First-principles data

## barium nickelate (space group P63mc, no. 186), uniaxial [1-100] strain of +1.6%
DFT (PBEsol) results
lowest optical phonon at the zone centre (negative if imaginary): 42.59 cm⁻¹

## cubic double perovskite barium zinc tungstate, +2.4% isotropic strain within the (110) plane
DFT (PBEsol) results
lowest optical phonon at the zone centre (negative if imaginary): 86.88 cm⁻¹

## TiAs$_2$O$_6$H$_2$ (space group #147)
SevenNet-0+D3(BJ) (machine-learned potential) results
lowest optical phonon at the zone centre (negative if imaginary): 82.42 cm⁻¹

## K$_6$Hg$_3$O (space group #12), under 2 GPa
DFT (r2SCAN) results
lowest optical phonon at the zone centre (negative if imaginary): 16.16 cm⁻¹

## SrAl2O4 (space group Pnma), at 2.5 GPa
DFT (r2SCAN) results
lowest optical phonon at the zone centre (negative if imaginary): 107.7 cm⁻¹
mean electronic relative permittivity: 3.404
long-wavelength refractive index (mean over directions): 1.845
experiment: SrAl2O4 (P21) at ambient pressure: refractive index 1.663 (at 589 nm, greatest principal value)

## MgSc3Mn2 (space group P4/mmm)
hybrid DFT (HSE06) results
remark: doubtful: it relaxed to a cell whose proportions differ from the given one's by over 8%
lowest optical phonon at the zone centre (negative if imaginary): 110.0 cm⁻¹

## cadmium diarsenide (CdAs$_2$) (space group #33)
DFT (r2SCAN) results
lowest optical phonon at the zone centre (negative if imaginary): 41.10 cm⁻¹
mean lattice thermal conductivity at 300 K: 4.910 W/(m K)
mean lattice thermal conductivity at 300 K with a single isotope of each element: 4.944 W/(m K)

## Ga3BP3Sb (space group Amm2)
r²SCAN+D3(BJ) results
lowest optical phonon at the zone centre (negative if imaginary): 79.96 cm⁻¹

## HfFeGa$_5$ (space group #123)
PET-OMAD-S (machine-learned potential) results
lowest optical phonon at the zone centre (negative if imaginary): 84.39 cm⁻¹

## KAg2Sb (space group Fm-3m)
PET-OMat-S (machine-learned potential) results
lowest optical phonon at the zone centre (negative if imaginary): -27.53 cm⁻¹

## HfTiGe$_2$Si$_2$ (space group #5)
DFT (PBEsol) results
lowest optical phonon at the zone centre (negative if imaginary): 114.2 cm⁻¹
electron-phonon coupling constant λ: 0.323
electrons' mean free path at 300 K: 10.86 nm

## ordered Hg$_{0.4}$Cd$_{0.6}$S (space group #160), at the lattice parameters of Hg$_2$Zn$_3$S$_5$
PET-OMat-S (machine-learned potential) results
lowest optical phonon at the zone centre (negative if imaginary): 11.02 cm⁻¹

## La$_2$Y$_2$PSbBi$_2$ (space group #10)
PET-MAD-S 1.6 (machine-learned potential) results
lowest optical phonon at the zone centre (negative if imaginary): 53.74 cm⁻¹

## Pb$_5$C$_2$Ge$_3$ (space group #160), under 4 GPa
DFT (PBEsol) results
lowest optical phonon at the zone centre (negative if imaginary): 18.35 cm⁻¹

## Co2Al2Si (space group P-3m1), -2% uniaxial strain along [0001]
MACE-MPA-0 (machine-learned potential) results
lowest optical phonon at the zone centre (negative if imaginary): 199.2 cm⁻¹

## MgHgO2 (space group R-3m)
PBEsol+D3(BJ) results
lowest optical phonon at the zone centre (negative if imaginary): 127.5 cm⁻¹
mean electronic relative permittivity: 5.523
long-wavelength refractive index (mean over directions): 2.350
birefringence (extraordinary less ordinary index): 0.291

## BeHg$_3$S$_2$Se$_2$ (space group #42), -2% isotropic strain within the (001) plane
DFT (PBEsol) results
lowest optical phonon at the zone centre (negative if imaginary): 21.72 cm⁻¹

## Hf$_3$Te$_2$ (space group #139), ε$_{biax}$ = +1.5% in the (001) plane, all other strains zero
HSE06+D3(BJ) results
lowest optical phonon at the zone centre (negative if imaginary): 67.43 cm⁻¹

## Ti3Pt (space group Pm-3n)
EAM (force field) results
lowest optical phonon at the zone centre (negative if imaginary): 70.00 cm⁻¹

## CdAlNO (space group #26), at the lattice parameters of ZnAlNO
r²SCAN+D3(BJ)-ATM results
lowest optical phonon at the zone centre (negative if imaginary): 73.37 cm⁻¹
mean electronic relative permittivity: 4.463
long-wavelength refractive index (mean over directions): 2.113

## ReO3-type CaHfF$_6$
DFT (r2SCAN) results
lowest optical phonon at the zone centre (negative if imaginary): 18.42 cm⁻¹
mean electronic relative permittivity: 1.875
long-wavelength refractive index (mean over directions): 1.369
birefringence (extraordinary less ordinary index): 0.000

## WSi$_2$C$_3$ (space group #156)
DFT (PBEsol) results
lowest optical phonon at the zone centre (negative if imaginary): 108.3 cm⁻¹

## B$_2$PAs (space group #115)
PET-OMat-S (machine-learned potential) results
lowest optical phonon at the zone centre (negative if imaginary): 253.3 cm⁻¹

## MgBeSi$_2$As$_4$ (space group #82)
DFT (r2SCAN) results
lowest optical phonon at the zone centre (negative if imaginary): 99.50 cm⁻¹
mean lattice thermal conductivity at 300 K: 29.87 W/(m K)
lattice thermal conductivity across the c axis at 300 K: 29.82 W/(m K)
lattice thermal conductivity along the c axis at 300 K: 29.96 W/(m K)
mean lattice thermal conductivity at 300 K with a single isotope of each element: 30.16 W/(m K)